The (110) surface plane of fluorite-type Al2Cu (film 16.4 angstroms in thickness) was studied in DFT-PBE, where its density of states within about 0.2 eV of the Fermi level equals 0.332 states/eV per atom.

Within DFT-PBE, the (110) surface plane of IrMn (P4/mmm) (film 3.7 angstroms in thickness) is found to have a net moment of 1.71 μB/atom.

CdHgSeTe (P3m1) was studied in DFT-PBE, where its lowest optical phonon at the zone centre (negative if imaginary) equals 24.61 cm⁻¹.

Ge substituting for Sb (next to 2 Se and 4 Te) in Sb4SeTe5 (P-1) (1 in 12) was studied in SevenNet-0+D3(BJ) (machine-learned potential), where its substitution energy equals 0.10 eV.

Within DFT (LDA), a neutral C vacancy (next to 6 Ta) in Ta2NbC3 (P-3m1) (24-atom cell, from the pure elements) (remark: doubtful: it includes the strain energy of another functional's geometry) is found to have a defect formation energy of 0.79 eV.

The (11-20) surface plane of SnGe3 (R3m) (d_slab = 4.2 Å, hydrogen termination) was studied in DFT-PBE, where its ionization energy equals 4.95 eV.

An As-on-S substitution (As_S) (site 1 of 4) in MgZn3S4 (Pm) (substituted fraction x = 1/16) was studied in DFT (LDA), where its net spin moment of the cell equals 1 μB and its largest spin moment on one atom equals 0.504 μB.

Within DFT-PBEsol, the (11-20) surface of Ge3Si (P3m1) (9.9 Å film, hydrogen-capped) is found to have an electron affinity of 3.43 eV.

Within DFT-PBE, a neutral vacancy on the O sublattice (V_O) (next to 2 Ta) in K2TaNbO6 (P4/mmm) (30 atoms/cell) (remark: doubtful: the moment doesn't fit the electron count, so bands are partly filled on this k-mesh) is found to have a net spin moment of the cell of 0.822 μB and a largest spin moment on one atom of 0.081 μB.

Within optB88-vdW, a Te-on-S substitution (Te_S) (site 3 of 3) in W2S3Se (P3m1) (substituted fraction x = 1/12) (remark: doubtful: it includes the strain energy of another functional's geometry) is found to have a substitution energy of 1.80 eV.

The (010) surface plane of FeNiB2 (Amm2) (film 7.1 angstroms in thickness) was studied in DFT-PBEsol, where its surface energy equals 3.33 J/m2.

A neutral Ru vacancy in RuO2 (Pa-3) (24-atom cell, O-rich) was studied in DFT-PBEsol, where its defect formation energy equals 0.88 eV.

Within DFT-HSE06, the (110) surface plane of Pb4TeSSe2 (P4mm) (film 9.2 angstroms in thickness) is found to have an ionization energy of 4.60 eV.

NbSiC2 (P6_3mc) was studied in MACE-MPA-0 (machine-learned potential) (remark: without LO-TO splitting), where its top optical phonon equals 561 cm-1.

A sheet of Mo3S4SeTe (Cm) (3 layers) was studied in PBE+D3(BJ) (remark: doubtful), where its mean electron mass equals 0.67 m_e.

Within optB88-vdW, the (110) surface plane of Heusler TiRu2Al (Fm-3m) (film 6.4 angstroms in thickness) is found to have a work function of 4.55 eV.

NbWSe2Te2 (P3m1) was studied in DFT-PBE, where its density of states within about 0.4 eV of the Fermi level equals 0.456 states/eV per atom.

Within DFT-r2SCAN, Al8PAs7 (Cm) is found to have an energy of formation of -0.65 eV/atom.

The (010) surface plane of Zn3S2Se (Cc) (film 17.2 angstroms in thickness) was studied in HSE06@PBE, where its calculated band gap equals 3.38 eV.

Zr2CAl MAX phase was studied in DFT-r2SCAN, where its calculated band gap equals 0.00 eV.

The (11-20) surface of Cu2InAlO4 (R-3m) (4.6 Å film) was studied in DFT-PBE, where its calculated band gap equals 0.30 eV.

Within PBE+D3(BJ), a sheet of alpha-TiNBr (Pmmn) (2 layers) is found to have an electron affinity of 5.62 eV.

A two-dimensional structure of In5GaTe3Se3 (Cm) (2-layer slab) was studied in PBE+D3(BJ), where its cleavage energy equals 0.31 J/m2.

Within HSE06@PBE, a sheet of CdZnCl4 (C2/m) (1 layer) is found to have a calculated band gap of 5.47 eV.